O vacancy with extra H near the As-terminated GaAs(001)/Al₂O₃ interface, located 1.8 Å into the amorphous Al₂O₃ film from interface 1, the upper As-terminated (001) GaAs surface; HSE06 (remark: one site in one model; its depth differs with its charge; this method missed its lab check); a_iso (27Al, atom with the most spin, q = 0): 391.2 MHz